At the r²SCAN+rVV10 level, an N atom (in a molecule with no bond to the surface; bonded to 2 H and C; accepting an H bond from O) of intact adsorbed aniline on amorphous SiO2 with 4.1 OH per nm² (coverage 0.69 per nm²) (remark: one small patch, and a learned potential made the glass; the surface is metastable, as it has a lower form) shows a bond distance R(N–H) of 1.01 angstrom, a bond distance R(N–C) of 1.41 angstrom, a H···A hydrogen-bond length (accepted from O) of 1.75 angstrom and a height z (z = 0 at the top heavy atom of the adsorbate-free surface) of -1.7 angstrom.
According to r²SCAN, an O atom (bonded to 2 Ga and 1 Zn; 3.54 Å from the defect) at interstitial H (charge +1; as a hydroxyl; nearest metals Zn at 2.2 Å, Zn at 2.4 Å, In at 2.5 Å, Ga at 2.7 Å and Ga at 2.8 Å) in amorphous InGaZnO$_4$ (remark: not checked against measurements; a learned potential made the glass; without the cell's charged background, about 0.2 eV higher per unit of positive charge; with the core hole its sign may differ) has an initial-state O 1s core-level binding energy shift relative to the O average in the defect-free film of -0.13 eV and an initial-state O 1s core-level binding energy shift relative to the same atom in the defect-free structure of 0.09 eV.